Calculated properties

crystal & symmetry & method & slope of ln(magnetic moment) vs. ln(volume) & bulk modulus [GPa] \\
\hline
InBa4N & #63 & r2SCAN+rVV10 & 3.65 & 12.7 \\
HfNi2Ir & P4/mmm & r2SCAN & 5.79 & 220 \\
PdLa3Si3 & #44 & r2SCAN & 1.91 & 72.9 \\
Al6Mn6Ti & #44 & r2SCAN & 1.28 & 95.1 \\